Simulation summary

HZO in Pc, #7, La dopant on a Zr site neighboring a F dopant on an O site, polar orthorhombic phase, Hf and Zr in alternate (001) planes, charge -1, spin 1/2, on the O site with 1 Hf and 2 Zr at a mean 2.11 Å, about C1 symmetry, nucleus: Zr with 7 O at 2.07 to 2.22 Å, 3.3 Å from the atom with the most spin
functional: PBEsol on HSE06 geometries
remark: not checked against measurements; this charge is never the stable one; the sign means little, as η is near 1
quadrupole coupling eQVzz/h of ⁹¹Zr: -11.4 MHz

monoclinic zirconia, native O interstitial neighboring a Cl dopant on an O site, charge -2, spin 1/2, on the O site with 3 Zr at a mean 2.09 Å, about C1 symmetry, nucleus: Zr with 7 O at 2.05 to 2.28 Å, 5.63 Å from the atom with the most spin
functional: DFT-HSE06
remark: not checked against measurements
quadrupole coupling eQVzz/h of ⁹¹Zr: -24.3 MHz
field-gradient asymmetry η: 0.06